DFT results

formula & symmetry & system & method & remark & result \\
\hline
diamond cubic Si & Fd-3m & Pt on Si's site, charge -1, spin 1/2, about C1 symmetry, nucleus: Si with 4 Si at 2.35 to 2.38 Å, 3.76 Å from the atom with the most spin & DD-PBE0 on HSE06 geometries & not the lowest state that a search found; the ground state is unsure & net unpaired spin inside the atomic Voronoi polyhedron 0.026 electrons \\
polar orthorhombic (Pca21) HfO2 with La on 12.5% of the cation sites and compensating vacancies on 3.12% of the O sites & - & stress-free, one quasi-random Hf28La4O62 cell, single domain, axis 1 the long one and 3 along the polarization as counted from fluorite & DFT-HSE06 & not checked against measurements; the polar phase is strongly distorted & piezoelectric tensor component e33 -0.09 C/m²; piezoelectric tensor component e31 -1.56 C/m²; piezoelectric tensor component e32 -1.30 C/m²; piezoelectric tensor component e15 -0.12 C/m²; piezoelectric tensor component e24 0.55 C/m² \\
α-cristobalite SiO2(101) with a single-silanol density of 4.9 nm⁻² & - & band of the skeletal bend at N bonded to two C and Hf (mixed with the skeletal bend at Hf bonded to three N and two O; the lower in wavenumber of 2 such; 2 modes per cell) at the reacting site after the step O-H* + Hf(NEtMe)4 → O-Hf(NEtMe)3* + HNEtMe, 1.6 nm² per periodic cell & r²SCAN+rVV10 & such values missed their lab check in r2SCAN+rVV10; the product may have lower forms; less sure, as it couples to atoms that were held & intensity-weighted average harmonic wavenumber 438 cm^-1; harmonic freq. (deuterated, H → D) 385 cm^-1 \\
bcc Mo Σ9 (114)[1-10] symmetrical tilt grain boundary containing Ru & - & Mo-site substitution, solute areal density 1.19 nm⁻² & PBEsol + Landauer transport & the same calculation in r2SCAN missed its lab check on pure metals' clean boundaries; may not be converged & solute contribution to the specific grain boundary resistance 0.029 fΩ m²; area-specific resistance 0.869 fΩ m²; mean electron reflectance 52.5 %; ballistic Landauer conductance per unit area 0.6038 ×10¹⁵ S/m² \\
gas-phase fragmentation of RhF2(NH2)⁺ to F⁺ and neutral RhF(NH2) & - & - & ωB97M-V//ωB97X-D3(BJ) & not checked against measurements; a ground state's spin is unsure & dissociation energy (T = 0 K) 11.04 eV \\
AlMe2Cl adsorbed on β-Si3N4(0001) with 6.0 OH and 6.0 NH per nm² & - & molecular adsorbate, areal density 0.67 nm⁻² & r²SCAN+rVV10 & the surface is metastable, as it has a lower form; a bond of the surface opens & adsorbate net charge from Bader analysis 0.04 e; VL shift upon adsorption 0.51 eV \\
polar orthorhombic Hf0.5Zr0.5O2 (space group 29) with cation-site Gd at 12.5% and compensating O vacancies on 3.12% of the O sublattice & - & (001) film, +2% epitaxial strain, one Hf14Zr14Gd4O62 SQS supercell & r²SCAN+rVV10 & not checked against measurements & mean static dielectric constant at fixed strain 25.8; out-of-plane static dielectric constant at fixed strain 28.3; average high-frequency dielectric constant ε∞ 4.74; ε11^S (static, a = long axis) 21.5; clamped static relative permittivity along b 27.6; clamped static relative permittivity along the polar axis c 28.3 \\
hydrolysis of the Si–Ge bond in the SiGe cluster model SiH2F-GeH3 by H2O in aqueous solution & - & neat H₂O, associative path, 3 added explicit H₂O & ωB97M-V/C-PCM//B3LYP-D4 & this method missed its lab check; in ωB97M-V/SMD it lies below a neighboring minimum, so is no barrier from that side & G(TS1) − ΣG(isolated reactants) at 25 °C (Si–O bond formation and 2 H transfers) 77.6 kJ mol⁻¹ \\
zinc blende gallium phosphide & - & Sn_Ga, [defect] = 1×10²⁰ cm⁻³, q = +1, ignoring scattering from mobile carriers & r²SCAN + T-matrix and Boltzmann transport & this method missed its lab check on dopants that give free carriers & average phonon-defect scattering rate at 0.5 THz due to the mass difference only 0.0047 ns⁻¹; average phonon-defect scattering rate at 1 THz due to the mass difference only 0.093 ns⁻¹; average phonon-defect scattering rate at 1.5 THz due to the mass difference only 0.72 ns⁻¹; average phonon-defect scattering rate at 2 THz due to the mass difference only 5.2 ns⁻¹; average phonon-defect scattering rate at 3 THz due to the mass difference only 32 ns⁻¹ \\
Ni-doped, O-deficient tetragonal Hf0.5Zr0.5O2 (P42/nmc) with Ni on 9.38% of cation sites and compensating vacancies on 4.69% of O sites & - & fully relaxed, single Zr15Hf14Ni3O61 SQS & DFT-r2SCAN & not checked against measurements; the tetragonal cell is distorted, and is tetragonal only on average & calculated bandgap (counting any defect levels) 2.76 eV \\
reaction Ti(CH3CH(CH3)O)4* + H* → Ti(CH3CH(CH3)O)3* + CH3CH(CH3)OH* on Al-terminated Al3Ti(110) & - & - & rev-vdW-DF2 & this method missed its lab check; the saddle is only one stage's, and another may be higher; DFT didn't follow the whole path & activation barrier with respect to the separately adsorbed reactants 1.92 eV \\
isolated neutral Tc–Os atom pair & - & lowest-energy electronic solution found, interaction potential in units of the bare nucleus–nucleus Coulomb energy & scalar-relativistic r²SCAN & not checked against measurements; r2SCAN's free Tc atom has a configuration that isn't the lowest in CCSD(T); lacks spin-orbit coupling, which matters here & screening function χ at an internuclear separation of 1.8 Å -8.53e-05; screening function χ at an internuclear separation of 2 Å -0.000150 \\
cubic indium phosphide (InP) & #216 & uniaxial tension along [100] superimposed on a constant hydrostatic pressure of 8 GPa, other stress components relaxed, stress and strain relative to the hydrostatic state & DFT-r2SCAN & on a k-mesh that may miss the band edges; past the first instability in r2SCAN & calculated bandgap under a tensile strain of 20% 0.17 eV; calculated bandgap under a tensile strain of 22.5% 0.00 eV; calculated bandgap under a tensile strain of 25% 0.00 eV; calculated bandgap under a tensile strain of 27.5% 0.00 eV; calculated bandgap under a tensile strain of 30% 0.00 eV; calculated bandgap under a tensile strain of 32.5% 0.00 eV \\
cubic purple plague (AuAl2) & #225 & bound Cl–vacancy pair, with the vacancy on the Al site,, chlorine with 4 Au and 6 Al in its coordination shell & DFT-r2SCAN & not checked against measurements & binding energy of interstitial chlorine to the vacancy excluding ZPE (positive for attraction) 2.27 eV; ZPE-corrected binding energy of interstitial chlorine to the vacancy (positive for attraction) 2.26 eV \\
gas-phase ion-pair formation e⁻ + Mo(MeCp)(CO)(NO) → Mo(MeCp)(NO)⁻ + CO⁺ + e⁻ & - & - & ωB97M-V//ωB97X-D3(BJ) & not checked against measurements; the double hybrid and the other functionals disagree & thermochemical onset at 0 K 14.89 eV \\
gaseous WF3Cl⁻ & - & doublet, anion of: chlorotrifluorotungsten & ωB97X-D3(BJ) & - & largest F–W–F bond angle 179 deg \\
AlMe2Cl adsorbed on bare anatase TiO2(101) & - & molecular adsorbate, areal density 0.86 nm⁻² & rev-vdW-DF2//r²SCAN+rVV10 & not checked against measurements; counts from the monomer, though the vapour can be largely dimers & binding energy to the surface (negative if bound) -1.81 eV \\
hydrogenated amorphous silicon carbonitride (a-SiCN:H, 39 at.% H, Si36N22C28H54 cell) & - & reaction Si-N + NH3 → Si-NH2 + H-N of one molecule with one Si-N bond, cleavage of one 1.77 Å bond selected for a low-lying TS, attacked Si coordinated to 3 N and 1 C, departing N to 3 Si at 118° and 122° relative to the cleaved bond & transition-state theory on r²SCAN+rVV10 & not checked against measurements; the glass is a bond-switching model; rough, as the saddle's unstable mode wasn't resolved; no tunnelling or back reaction & log10 of the attempt frequency in s⁻¹ at 25 °C, including the zero-point energy factor 8.7; common logarithm of the rate constant in s⁻¹ at T = 400 °C, given a molecule neighboring the bond -0.1; common logarithm of the rate per bond in s⁻¹ at sorption equilibrium with 1 bar of gas at 400 °C -2.4; log10 of the attempt frequency in s⁻¹ at 400 °C, including the zero-point energy factor 8.9; common logarithm of the rate constant in s⁻¹ at T = 900 °C, given a molecule neighboring the bond 3.7; common logarithm of the rate per bond in s⁻¹ at sorption equilibrium with 1 bar of gas at 900 °C 0.6 \\
non-crystalline In–Ga–Zn oxide with [In]:[Ga]:[Zn] = 4:2:3 & - & O atom (bonded to 3 In and 1 Ga; 3.94 Å from the defect) (the lower in coupling of 2 such) at an O vacancy holding two H (charge +2; as one H on metal and a hydroxyl; the missing O was bonded to 4 In; nearest metals In at 2.1 Å, In at 2.3 Å, In at 2.6 Å, In at 2.6 Å and In at 3.3 Å) & HSE06 on r²SCAN geometries & such values missed their lab check; a learned potential made the glass & nuclear quadrupole coupling constant C_Q of ¹⁷O -1.91 MHz \\
MoSe2 (3 ML, layer sequence AbA BcB AbA) & - & notation starts at the bottom, capitals mark anions, subject to a perpendicular field D/ε0, positive when directed upward, structure kept fixed & DFT (LDA) & not checked against measurements & α⊥/(ε_0A) (electronic polarizability normalized by area A, slope of potential step vs. field) 16.91 Å \\
cubic AlIr & #221 & isolated [110] nanowire with a diameter of 1.84 nm, made, 84 atoms/cell, cell formula Al42Ir42, 300 K, I ∥ wire axis, site-projected within atomic spheres & DFT-r2SCAN & the k-mesh may miscount a channel & fraction of the ballistic conductance carried by undercoordinated atoms 73.0 % \\
Hf(N(CH3)2)(NH) adsorbed on Hf/N-terminated HfN(100) & - & - & rev-vdW-DF2 & the program warned about an electronic state & q_ads (Bader) -0.60 e; work function change upon adsorption at one adsorbate per 1.03 nm² 0.08 eV; highest harmonic wavenumber of the adsorbate 3427 cm^-1 \\
gas-phase dissociation SnCl3(OEt) → SnCl2(OEt) + Cl & - & - & ωB97M-V//ωB97X-D3(BJ) & not checked against measurements & bond dissociation energy (BDE) at 0 K 3.60 eV \\
otherwise H-covered Ge(001)-2×1 at ε∥ = −3.0% & - & reaction Cl* + H* → HCl(g) (recombinative desorption) at neighbouring atoms of two dimers in one row (Ge-Cl and Ge-H), in-plane supercell area 2.41 nm² & rev-vdW-DF2//r²SCAN+rVV10 & r2SCAN+rVV10 missed its lab check on barriers; a lower path may exist; the saddle may be that of another motion & barrier height 1.62 eV; reverse reaction barrier relative to the adsorbed product state 0.02 eV; energetic span of the reaction path, desorption included (largest rise from any state to a later one) 1.90 eV \\